{"compound": "freestanding anatase-phase (I41/amd) TiO₂ nanosheet with (101) faces and 6 cation layers", "system": "La-doped on Ti sites in a 2×1 cell, 2 La and 1 O vacancy per 39 Å² cell, bare, dopants in the outermost cation layer", "method": "PBEsol on r²SCAN+rVV10 geometries", "remark": "not checked against measurements", "solution energy (taking up hexagonal La2O3 and giving off rutile TiO2) [eV per La]": 0.414, "change on doping in the vacuum-level step (face near the dopants minus far face) [eV]": -1.03}
{"compound": "a free-standing (101) film of 6 cation layers cut from tetragonal (P42/nmc) Hf0.5Zr0.5O2", "system": "indexed on a 3.6 × 3.6 × 5.2 Å cell, Hf and Zr in alternate planes, with 2 H2O taken up on each face, doped with 2 La for Hf and 1 O vacancy per 45 Å² cell, dopants in the outermost cation layer at the face with the higher vacuum level before doping", "method": "r²SCAN on r²SCAN+rVV10 geometries", "remark": "not checked against measurements; includes a lasting rearrangement of the host", "solution energy (taking up hexagonal La2O3 and giving off monoclinic HfO2) [eV per La]": -0.625}